Simulation summary

We ran vdW-DF-C09 on a neutral O interstitial in diamond cubic Si (space group Fd-3m) (32-atom cell, from the pure elements) (remark: doubtful: it includes the strain energy of another functional's geometry) and found that its formation energy is -2.28 eV. When a (110) slab of B1 chromium nitride (film 7.2 angstroms in thickness) is calculated with PBEsol (remark: not the ground state; doubtful: the cells may be in different spin or electronic states, so their differences needn't come from the stated change), the near-Fermi-level density of states (DOS, window half-width ≈ 0.2 eV) is 0.926 states/eV per atom, the spin polarization around the Fermi energy is 27.65 % and the largest local magnetic moment (spin contribution) is 2.161 Bohr magnetons. When a (100) slab of Te8Se (space group No. 5) (film 14.8 angstroms in thickness) is calculated with r2SCAN, the CBM depth below vacuum is 4.17 eV. When IrPd (space group P4/mmm) is calculated with PW91, the V/N is 14.7 A^3/atom. When a neutral S-on-Mo antisite (site 1 of 2) in WMo2ReS8 (space group No. 25) (24 atoms per supercell) is calculated with r2SCAN+D3(BJ), the average outward movement of the atoms coordinating the defect site is 0.034 Å and the maximum change in position of a host atom is 0.121 Å. When a neutral S-on-Hf antisite (site 1 of 4) in Hf4TiS2Se8 (space group No. 156) (45 atoms per supercell) is calculated with r2SCAN+D3(BJ)-ATM (remark: doubtful), the near-Fermi-level density of states (DOS, window half-width ≈ 0.4 eV) is 0.069 states/eV per atom. When a (001) slab of HfSnSe4 (space group No. 88) (film 13.7 angstroms in thickness) is calculated with LDA, the vacuum work function is 5.95 eV. We ran LDA on a freestanding sheet of HfZrSe2Te2 (space group No. 12) (2 layers thick) and found that its near-Fermi-level density of states (DOS, window half-width ≈ 0.2 eV) is 0.191 states/eV per atom. We ran PBE on a Cd dopant on a Ga site in zinc-blende gallium bismuthide (space group No. 216) (site fraction 1/16) (remark: doubtful: it includes the strain energy of another functional's geometry) and found that its substitution energy is 0.41 eV. We ran PBEsol on a (001) slab of MoPt2-type VNi2 (film 3.8 angstroms in thickness) and found that its surface energy per unit area is 3.13 J m-2. When ordered In0.5Al0.5Sb (space group No. 115) is calculated with r2SCAN, the computed largest gap near E_F is 0.734 eV and the computed energy of the lowest unoccupied state relative to the highest occupied state is 0.734 eV. We ran SevenNet-l3i5 (machine-learned potential) on BaSr3F4Cl4 (space group No. 107) and found that its Hill shear modulus is 19.71 GPa, its VRH Young's modulus is 51.48 GPa, its maximum phonon frequency at Γ (simulation cell) is 314.4 1/cm, its mixing energy relative to SrFCl and BaFCl in the P4/nmm structure is 10.07 meV/atom, its Poisson's ratio ν_H in the Hill approximation is 0.306 and its polycrystalline longitudinal elastic wave velocity v_l is 4.208 km/s. When a freestanding sheet of 1T-SnSSe (3 layers thick) is calculated with HSE06@PBE (remark: doubtful), the CBM depth below vacuum is 4.84 eV. When the (100) surface of LaScGe (space group I4/mmm) (8.6 Å film) is calculated with r2SCAN, the surface energy per unit area is 1.18 J m-2. When a (110) film of Sn (about 10 Å thick, with Ge for the outermost Sn) is calculated with PBE, the average nearest-neighbor distance ⟨d_NN⟩ is 2.874 Å, the vertical distance between the top and bottom atoms is 7.806 Å and the separation between a replacement atom and the closest atom in the rest of the thin film is 2.805 Å. We ran PBEsol on a (110)-oriented film of scandium monosulfide (ScS) (approx. thickness 11 Å, Lu instead of the outermost Sc) and found that its average nearest-neighbor distance ⟨d_NN⟩ is 2.557 Å, its vertical distance between the top and bottom atoms is 9.406 Å and its separation between a replacement atom and the closest atom in the rest of the thin film is 2.530 Å. When Sc2GeSiO7 (space group No. 8) is calculated with r2SCAN, the formation energy is -3.13 eV per atom. When a (11-20) slab of SnSeTe (space group No. 156) (film 6.2 angstroms in thickness) is calculated with r2SCAN, the vacuum work function is 5.04 eV. When a (010) slab of NaLiH4N2 (space group No. 43) (film 8.4 angstroms in thickness) is calculated with PBE (remark: doubtful: it includes the strain energy of another functional's geometry), the surface energy per unit area is 0.18 J m-2. We ran PET-MAD-S 1.6+D3(BJ) (machine-learned potential) on WMoSe2Te2 (space group Pmn21) and found that its formation energy is -0.38 eV per atom. We ran PBE+D3(BJ) on a Br dopant on a S site (site 1 of 4) in MoSSe (space group No. 8) (with 25% bromine) and found that its cell parameter a is 25.91 Å, its unit-cell parameter b is 3.225 Å, its c is 5.571 Å, its average nearest-neighbor distance at the 3-coordinate dopant site is 2.656 Å and its relative change in volume per atom is 2.541 %. When the (110) surface of SnPbS2 (space group P4/mmm) (5.8 Å film) is calculated with PBEsol, the surface energy per unit area is 0.13 J m-2. When a freestanding sheet of MoPI (space group No. 186) (3 layers thick) is calculated with r2SCAN+D3(BJ), the near-Fermi-level density of states (DOS, window half-width ≈ 0.2 eV) is 0.393 states/eV per atom. When a (11-20) slab of InAlPSb (space group No. 160) (film 6.4 angstroms in thickness) is calculated with r2SCAN+D3(BJ), the E_vac − E_VBM is 5.31 eV.